Calculated properties

PBEsol predicts that MnPd2Al (space group P4/mmm, no. 123) (remark: not the ground state) has a magnetic moment per atom of 1.04 Bohr magnetons per atom.
HSE06 gives Nb4W2Si3Ge (space group Immm, no. 71) a mean density of states in a window of roughly ±0.4 eV centred on EF of 0.459 states/eV per atom.
MACE-MPA-0 (machine-learned potential) predicts that Li2SnF6 (space group P321, no. 150) ((10-10) in-plane biaxial strain of +2%, no out-of-plane cell relaxation) has a strain energy of 1.809 meV/atom and a mean in-plane normal stress in the tension-positive convention of 0.946 GPa.
r²SCAN gives VMoNi8 (space group P4/m, no. 83) (ε_[100] = +1.6%, uniaxial) a mean density of states in a window of roughly ±0.2 eV centred on EF of 1.099 states/eV per atom, a strain energy of 1.489 meV/atom and a longitudinal stress in uniaxial tension (+) or compression (−) of 2.868 GPa.
HSE06 predicts that MgPd2 (space group Pnma, no. 62) has an E_form of -0.76 eV atom⁻¹.
HSE06+D3 gives C20H13Br2N (space group P-1) a crystal density of 1.643 g/cc, a mean NN distance of 1.193 Å, an a-axis lattice constant of 9.216 Å, a unit-cell edge length b of 9.785 Å, a lattice constant c of 11.27 Å and an average distance from the N site to its 3 nearest neighbors of 1.395 Å.
TM predicts that MgFeSn (space group P4/nmm, no. 129) (ferromagnetic alignment) has a largest on-site spin moment of 2.402 Bohr magnetons.
PET-OMat-S (machine-learned potential) gives SrCa3Ni4 (space group P3m1) a volume of 25.6 A^3/atom.